DFT results

Pb<sub>3</sub>Si<sub>5</sub> in R3m, (11-20) facet, 10.7 Å thick film | DFT-PBE | electronic density of states near the Fermi level (within about 0.2 eV): 0.311 states/eV per atom
CdMgTe<sub>2</sub> in R3m, (11-20) facet, 6.9 Å thick film | DFT (r2SCAN) | valence band maximum below the vacuum level: 5.7 eV
AlN in F-43m, (110) facet, 10.9 Å thick film | DFT-PBE | E<sub>vac</sub> − E<sub>CBM</sub>: 3.0 eV; vs measured: AlN (wurtzite, P63mc): electron affinity = 1.9 eV (298 K)
NiS in Fm-3m, (110) facet, 13.2 Å thick film | DFT (r2SCAN) | WF: 5.0 eV
Zr2CN in P4/mmm | DFT-PBEsol | ΔH<sub>f</sub>: -1.5 eV per atom
InN<sub>2</sub>Sc in Pmmn | DFT-PBE | volume: 12 Å3/atom
RbKAl2F8 in No. 65, neutral vacant aluminum site, pure-element reservoirs, 24-atom supercell | revTPSS (remark: doubtful: it includes the strain energy of another functional's geometry) | E<sub>form</sub>: 16.5 eV
TaMnSi in P31m, Ge substituting for Si (next to 6 Mn and 3 Ta), 1 in 9 | DFT-PBE | electronic density of states near the Fermi level (within about 0.4 eV): 0.666 states/eV per atom | spin polarisation near the Fermi level: 15.47 % | total spin magnetic moment of the cell: 6.297 Bohr magnetons | maximum site-projected spin moment: 0.945 Bohr magnetons